Calculated properties

According to DFT-PBEsol, triclinic Fe3NiP10S2 in No. 2 has a bulk modulus B0 of 155 GPa.